At the PBEsol level, tetragonal Ba3Ti2O6(101) surface (I4/mmm, tetragonal) (11.7 Å thick layer) shows a surface energy per unit area of 0.88 J/m².